First-principles data

wolframite-type ScNbO4 in P2/c, Ag substituting for Nb, 1 in 4 | LC-ωPBE | computed gap between filled and empty levels 7.328 eV
Ga2Al3As3Sb2 in Imm2 | rev-vdW-DF2 | computed widest gap near the Fermi level 0.699 eV | computed gap between filled and empty levels 0.699 eV